Crystal  Symmetry  System  Theory  Remark  Ionization energy [eV]
(11-20)-oriented trigonal GaAl3N2P2 surface  No. 156  7.0 Å thick film  HSE06  -  5.79
Ca2ZrO4  Pbam  (010) surface, 9.8 Å film  WC  -  4.72
(101)-oriented tetragonal SnGe2 surface  No. 141  film thickness: 8.2 Å, termination: H  r2SCAN  -  4.50
(110)-oriented monoclinic La2NSeF surface  No. 12  7.6 Å thick film  HSE06  doubtful: the cells may differ in a second way, such as a distortion that only some of them made, so their differences needn't come from the stated change  4.03
(001)-oriented orthorhombic Ag2S surface  No. 19  10.6 Å thick film  PBEsol  -  5.43
(11-20)-oriented rhombohedral SrGeF6 surface  No. 166  10.7 Å thick film  PBEsol  -  9.36
(11-20)-oriented trigonal KLiPdCl6 surface  No. 149  9.4 Å thick film  HLE16  -  8.92
GaPbIO6  P312  (11-20) surface, 10.3 Å film  r2SCAN+rVV10  -  7.50